{"formula": "B2 Hf1", "sg": "#191", "case": "point defect Hᵢ, P_H₂ = 1 bar, solid solution only, compounds not considered", "xc": "DFT-r2SCAN", "remark": "not checked against measurements", "log10 of the solubility in H atoms per host atom (100 °C)": -27.8, "log10 of the solubility in H atoms per host atom (400 °C)": -17.0, "log10 of the solubility in H atoms per host atom (800 °C)": -12.0}